Calculated properties

* monoclinic Nb2Ta2C3 in C2/m: PBEsol minimum eigenvalue of the electron-phonon resistivity tensor ρe-ph at 300 K 18.30 micro-ohm cm, resistivity anisotropy ρ_max/ρ_min 1.18, phonon-limited electrical resistivity at 77 K from the Ziman formula 2.08 micro-ohm cm, phonon-limited TCR at 300 K 0.433 % per K, electron mean free time in the Drude model at 300 K 13.4 fs, unscreened plasma energy ħω_p calculated with the PBEsol functional 4.31 eV